r²SCAN gives triclinic Nb3 O12 Ta3 Zr2 (space group P1) an atomic volume of 14 Å³/atom.

GGA-PBEsol gives orthorhombic Al3 Cd1 Ru2 (space group Cmmm) an atomic volume of 14 Å³/atom.

MS0 predicts that AlIn2N3 (space group Imm2) has an atomic volume of 14 Å³/atom.

HSE predicts that tetragonal Ge1 Ti1 W1 (space group I4mm) has an atomic volume of 15 Å³/atom.

GGA-PBEsol gives monoclinic As1 Ge2 Hg2 Sb3 (space group C2) an atomic volume of 29 Å³/atom.

GGA-PBEsol predicts that Ga7PAs6 (space group I-4m2) has an atomic volume of 22 Å³/atom.

r²SCAN gives orthorhombic Au4 Mn1 Ti1 (space group Cmmm) an atomic volume of 17 Å³/atom.

GGA-PBEsol predicts that tetragonal Ge1 P2 Pb1 (space group I-42d) has an atomic volume of 23 Å³/atom.

GGA-PBEsol gives cubic Cu1 Ga1 Ir2 (space group Fm-3m) an atomic volume of 13 Å³/atom.

DFT-LDA gives trigonal Au2 Ba1 Te2 (space group P-3m1) an atomic volume of 29 Å³/atom.

DFT-LDA gives TaNbV3Al (space group R3m) an atomic volume of 15 Å³/atom.

r²SCAN gives Be3ZnSe4 (space group P-43m) an atomic volume of 19 Å³/atom.